DFT results

Al substitution for Si at the (113) TB of C54 TiSi2, in place of one silicon atom 1.8 Å off the boundary plane, one impurity atom per 0.72 nm², indexed with a < b < c by r2SCAN (remark: not checked against measurements) -> segregation energy relative to a substitutional site in bulk TiSi2 (negative = favorable segregation) -0.26 eV